First-principles data

Q: What does DFT-r2SCAN give for a (310)-oriented surface of vanadium oxide V₅O₁₂ in I4̄?
A: The surface energy per unit area is 0.43 J/m².

Task: estimate the DFT-r2SCAN result for a (201̄)-oriented surface of magnesium niobium nitride Mg₂NbN₃ in C2/c.
Answer: surface energy per unit area 1.00 J/m²

Q: What does DFT-r2SCAN give for a Ge1 S2(221) slab in Fd3̄m?
A: The surface energy per unit area is 0.21 J/m².

Q: What does r2SCAN+rVV10 give for a Cu2 Ge1 S6 Sb2(110) slab in Cm (remark: may be polar)?
A: The surface energy per unit area is 0.46 J/m².

Task: estimate the DFT-r2SCAN result for the (011) surface of LiLa2YHfTiO9 in P-1.
Answer: surface energy per unit area 1.21 J/m²

Task: estimate the DFT-r2SCAN result for the (0001) surface of ZnMnO2 in P3m1 (remark: may be polar).
Answer: surface energy per unit area 1.25 J/m²

Task: estimate the DFT-r2SCAN result for a F2 I2 Si1(120) slab in Fmm2.
Answer: surface energy per unit area 0.03 J/m²

Task: estimate the DFT-PBEsol result for the (100) surface of ReTc3 in Pm-3n.
Answer: surface energy per unit area 3.17 J/m²